Calculated properties

Compound; Case; Method; Si–F–Hf bond angle [°]
hafnon (hafnium silicate); silicon-fluorine pair (Si(Hf)–F(O)), charge 0, C1 symmetry, atom: the defect's F, with 1 Si and 1 Hf as neighbours; DFT (r2SCAN); 100